Simulation summary

1. gas-phase reaction P(NiPr2)3 → PH(NiPr2)2 + iPrN=CMe2: ωB97M-V//PBE0-D3(BJ) (remark: not checked against measurements) molar enthalpy of reaction, Δ_rH_m, at 298 K 66.2 kJ/mol, ΔG (298 K, 1 bar) -6 kJ/mol, ΔG (500 K, 1 bar) -54 kJ/mol, ΔG (700 K, 1 bar) -101 kJ/mol
2. fcc Ir(111) with one adsorbed Ir atom per cell, surface unit cell of area 102 Å²: DFT-r2SCAN (remark: not checked against measurements) k∥-conserving fraction of electron reflection 0.60, fraction of electron reflection that is interband 0.47
3. CH3C(O)2CHC(CH3)O(ad) → acac(ad) + O(ad) on copper (111), acac: acetylacetonate: harmonic transition-state theory on RPBE//rev-vdW-DF2 log10 of the rate constant of the forward reaction in s⁻¹ at 200 °C 11.4, log10 of the rate constant of the forward reaction in s⁻¹ at 300 °C 11.8, log10 of the rate constant of the forward reaction in s⁻¹ at 400 °C 12.0, log10 kb (s⁻¹ per site, unit coverages) at 300 °C 4.6
4. wurtzite Al0.67Sc0.33N with Y on 16.7% of the cation sites, (0001) film at 0% biaxial strain, one quasi-random Al24Sc16Y8N48 cell: r2SCAN+rVV10 Al effective coordination number 3.9, mean Al bond length 1.920 Å, Sc effective coordination number 4.0, mean Sc bond length 2.102 Å, Y effective coordination number 4.1, mean Y bond length 2.234 Å
5. the reaction CH2NH2* → CH2NH* + H* on Mo/Si-terminated tetragonal MoSi2(110): harmonic transition-state theory on optB88-vdW//rev-vdW-DF2 (remark: the same calculation in rev-vdW-DF2 missed its lab check on barriers) log10 of the rate constant of the forward reaction in s⁻¹ at 200 °C 1.6, log10 of the rate constant of the forward reaction in s⁻¹ at 300 °C 3.5, log10 of the rate constant of the forward reaction in s⁻¹ at 400 °C 4.8, log10 kb (s⁻¹ per site, unit coverages) at 300 °C -0.8
6. one H2 molecule on free-standing pristine monolayer 1H-MoSe2: RPBE-D3(0) on r2SCAN+rVV10 geometries (remark: r2SCAN+rVV10 missed its lab check on the few such cases measured) E(physisorbed system) − E(clean surface) − E(free adsorbate) -0.060 eV
7. ring cleavage of surface-bound cyclo[C(C)CHCHCHCH] to give the open-chain species CHCHCHCHCC* on Mo(110): optB88-vdW//rev-vdW-DF2 (remark: not checked against measurements) reaction energy relative to isolated adsorbed species, without coadsorbate interactions -0.52 eV
8. oxygen vacancy (V_O) close to the interface between amorphous HfO2 and amorphous In2O3, depth in a-In2O3 = 1.3 Å, relative to interface 1: TASK (remark: one site in one model; shallow levels aren't counted; a nearby site is lower; a lower state of another sort isn't counted; a lower structure may be missing) lowest-formation-energy charge state across the whole amorphous In2O3 band gap 2 e
9. amorphous oxide with a metal composition of In:Ga:Zn = 4:1:1, O atom (bonded to 3 In; 3.11 Å from the defect) at an O vacancy (charge 0; the missing O was bonded to 3 In and 1 Zn; nearest metals Zn at 1.9 Å, In at 2.0 Å, In at 2.1 Å, In at 2.3 Å and In at 3.7 Å): DFT-r2SCAN (remark: such values missed their lab check; a learned potential made the glass; it may ionize in a larger cell) ¹⁷O QCC (C_Q) 4.84 MHz, quadrupole asymmetry parameter η 0.52
10. monoclinic HfO2 (P21/c), in-plane lattice fixed to the polar phase's (011) plane at -1% biaxial strain, most stable orientation of this phase: r2SCAN+rVV10 (remark: not checked against measurements) relative energy (polar Pca2_1 film = 0) 14.0 meV per formula unit
11. hexagonal La2O3 (P-3m1), oxygen–lanthanum divacancy, charge -2, spin 1/2, on the O site with 4 La at a mean 2.39 Å, about Cs symmetry, nucleus: La with 7 O at 2.36 to 2.75 Å, 5.51 Å from the atom with the most spin: PBEsol on HSE06 geometries (remark: the isotropic part lacks core polarization) isotropic hyperfine constant a_iso of ¹³⁹La 19.0 MHz, axial component T of the ¹³⁹La A-tensor (A∥ = a_iso + 2T) 0.38 MHz
12. wurtzite Al0.83Sc0.17N with Lu on 16.7% of the cation sites, stress-free, one quasi-random Al32Sc8Lu8N48 cell: DFT-HSE06 ε11^S (static, ⊥ c) 9.29, static dielectric constant along c at fixed strain 12.30
13. wurtzite Al0.67Sc0.33N alloyed with Gd at 2.08% of the cation sites, zero external stress, random alloy modelled by one Al31Sc16GdN48 SQS: r2SCAN+rVV10 average Born effective charge of N perpendicular to the c axis -2.78 e, mean Born effective charge of nitrogen parallel to the c axis -2.94 e
14. hydroxylated bixbyite Y2O3(111), OH_br density = 3.1 nm⁻² (br = bridging), reaction O-H* + SiMe3(NMe2) → O-SiMe3* + HNMe2 (first ligand exchange), lateral cell area of 1.94 nm²: RPBE//r2SCAN+rVV10 (remark: r2SCAN+rVV10 missed its lab check on barriers) activation energy from the adsorbed state 1.66 eV, TS energy vs. separated reactants 1.88 eV, reverse reaction barrier relative to the adsorbed product state 2.50 eV, effective energy barrier including the desorption step (largest climb from any state to any later state) 1.88 eV
15. reaction InF3(CO)(g) → InF3(g) + CO(g): r2SCAN-D4//ωB97X-D3(BJ) (remark: not checked against measurements) bond dissociation energy (BDE) at 0 K 0.51 eV
16. B1-phase Al0.75Sc0.25N with La occupying 2.08% of cation sites, zero external stress, random alloy modelled by one Al35Sc12LaN48 SQS: DFT-PBEsol (remark: not checked against measurements) unit-cell dimension a 4.209 Å
17. F substituting for one Rh atom at a depth of 5.2 Å in Rh(110): RPBE on rescaled rev-vdW-DF2 geometries (remark: the same calculation in rev-vdW-DF2 missed its lab check on pure metals) E_sub (F from HF(g) − ½H2(g), Rh to Rh(s)) 3.77 eV
18. tetragonal (P42/nmc) Hf0.5Zr0.5O2 with Sm on 18.8% of the cation sites and compensating vacancies on 4.69% of the O sites, stress-free, one quasi-random Hf13Zr13Sm6O61 cell: DFT-HSE06 (remark: not checked against measurements; the tetragonal cell is distorted, and is tetragonal only on average; nearer to cubic than to tetragonal) average high-frequency dielectric constant ε∞ 4.44
19. phosphosilicate glass (PSG) with P:Si = 1:8 (Si32P4O74 model), reaction P-O + NH3 → P-NH2 + H-O of one molecule with one P-O bond, one typical site, d(P–O) = 1.56 Å, ∠P–O–Si = 143°, attacked P coordination 4 O, leaving O coordination 1 P + 1 Si: r2SCAN on r2SCAN+rVV10 geometries (remark: the same calculation in r2SCAN+rVV10 missed its lab check on reaction energies; the glass is a bond-switching model) E(product) − E(empty glass) − E(free molecule) 0.21 eV
20. amorphous SiO2 with 4.1 OH per nm², bis(acetylacetonato)dicarbonylruthenium adsorbed on a full inhibitor layer of (dimethylamino)trimethylsilane (bound by SiMe3(NMe2) + H* → SiC3H9* + C2H7N; 2.8 per nm²), less one molecule per cell,, 1.45 nm² cell, gas at 10 Pa: transition-state theory on r2SCAN+rVV10 (remark: not checked against measurements; crowded by its periodic images; one patch of a glass that a learned potential made; the slab has a lower form; with estimated vibrations) log₁₀ of the equilibrium fractional surface coverage of the undissociated molecule at 250 °C, reactions excluded -8.6
21. parallel bilayer of CdI2-type ZnCl2 on H-MoTe2 in AbA BcA stacking, bottom-up stacking notation, uppercase anions, strained into a commensurate 1×1 cell: HSE06 on r2SCAN+rVV10 geometries (remark: not checked against measurements) valence band maximum at the K point with respect to the top-surface vacuum level -5.089 eV, layer 1 contribution to the VBM (layers counted from the bottom) 100 %, layer 2 contribution to the VBM (layers counted from the bottom) 0.00 %, K-valley conduction band edge Ec relative to the vacuum level on the upper side -3.554 eV, layer 1 contribution to the CBM (layers counted from the bottom) 100 %, layer 2 contribution to the CBM (layers counted from the bottom) 0.00 %
22. amorphous ZrF4 model, reaction ZrCl3* + F* → Zr vacancy + ZrFCl3(g) at a top Zr atom (originally bonded to 6 F), A = 1.39 nm² per surface cell: ωB97M-V//r2SCAN+rVV10 (remark: not checked against measurements; a state may be metastable; one site of one small amorphous model) desorption energy (E_des) of the etch product 1.97 eV
23. β-N4Si3, complex formed by O at an interstitial site and C on the Si site, charge -1, spin 1/2, about C1 symmetry, nucleus: Si with 4 N at 1.71 to 1.74 Å, 1.71 Å from the atom with the most spin: r2SCAN on HSE06 geometries (remark: this charge is never the stable one; the isotropic part lacks core polarization) isotropic part of the ²⁹Si hyperfine tensor 31.8 MHz, ²⁹Si anisotropic HFCC A_aniso (A∥ = A_iso + 2A_aniso) -1.28 MHz
24. gas-phase dissociative electron attachment e⁻ + PH2(NMe2) → PH2 + NMe2⁻: r2SCAN-D4//ωB97X-D3(BJ) (remark: not checked against measurements) thermochemical threshold Eth(0 K) 2.07 eV
25. polar orthorhombic (Pca21) ZrO2 with Nd on 12.5% of the cation sites and compensating vacancies on 3.12% of the O sites, stress-free, one quasi-random Zr28Nd4O62 cell, single domain, axis 1 the long one and 3 along the polarization as counted from fluorite: DFT-r2SCAN (remark: not checked against measurements; the polar phase is strongly distorted) elastic constant C44 66 GPa, elastic constant C55 56 GPa, elastic constant C66 74 GPa
26. a free-standing (-111) film of 6 cation layers cut from monoclinic (P21/c) HfO2, bare, doped with 1 Nb for Hf and 1 N for O per 44 Å² cell, dopants in the outermost cation layer: r2SCAN+rVV10 (remark: not checked against measurements; the k-mesh can miss a band edge) ionization energy of the surface near the dopants 6.63 eV, energy from the valence band maximum to the vacuum level at the far face 6.85 eV, electron affinity (EA) at the face closest to the dopants 3.20 eV, E_vac − E_CBM at the far surface 3.42 eV, calculated Eg (counting any surface states) 3.43 eV
27. the gas-phase protolysis TaF5 + (CH3)3CNH2 → Ta((CH3)3CNH)F4 + HF: transition-state theory with Eckart tunneling on ωB97M-V//ωB97X-D3(BJ) (remark: this method missed its lab check on rates; the pair may be trapped as a complex) log10 of the high-pressure-limit rate constant (cm³ molecule⁻¹ s⁻¹) at 100 °C -20.0, log10 of the high-pressure-limit rate constant (cm³ molecule⁻¹ s⁻¹) at 200 °C -18.8, log10 of the high-pressure-limit rate constant (cm³ molecule⁻¹ s⁻¹) at 300 °C -17.9, log10 of the high-pressure-limit rate constant (cm³ molecule⁻¹ s⁻¹) at 400 °C -17.3
28. the reaction CH3CCHCCH3* → CH3CCHCCH2* + H* on Co/Si-terminated CoSi(100): RPBE//rev-vdW-DF2 activation energy (Ea) relative to the adsorbed reactant state 0.30 eV
29. gas-phase EI fragmentation pathway PtBr(CO) + e⁻ → [PtBr]⁺ + CO + 2e⁻: CCSD(T)//ωB97X-D3(BJ) (remark: not checked against measurements) thermochemical threshold Eth(0 K) 11.82 eV
30. AlGe3Y2 (Pnma), r²SCAN meta-GGA geometry, axes labelled c, a, b from longest to shortest: HSE06 + Boltzmann transport with a constant relaxation time (remark: the same calculation in r2SCAN missed its lab check on Hall coefficients for a constant mean free path; a component's sign depends on the scattering that is assumed; so anisotropic that a polycrystal's value can lie far from the mean) ordinary Hall coefficient for B ∥ a and ωcτ ≪ 1 at 295 K (RH < 0 for electrons) -4.11 ×10⁻¹⁰ m³/C, ordinary low-field Hall coefficient RH for B ∥ b at 295 K (negative for electrons) 0.109 ×10⁻¹⁰ m³/C, low-field ordinary Hall coefficient RH at 295 K for B ∥ c 6.48 ×10⁻¹⁰ m³/C, directionally averaged low-field Hall coefficient R0 at T = 295 K 0.827 ×10⁻¹⁰ m³/C
31. an N dangling bond (backed by two Si) near the interface of Si3N4 on the polar faces of Al0.25Ga0.75N, 3.3 Å into the amorphous Si3N4 from interface 1, the metal face, (0001), of Al0.25Ga0.75N against Si3N4, Fermi level at the VBM of Al0.25Ga0.75N, against H2 molecules: DFT-r2SCAN (remark: one site in one model; not checked against measurements) ΔEf (q = 0) from the H-terminated site 2.38 eV
32. gas-phase dissociation IrMe(CO) → Ir(CO) + CH3: PBE0-D3(BJ)//ωB97X-D3(BJ) (remark: not checked against measurements) bond dissociation energy (BDE) at 0 K 2.38 eV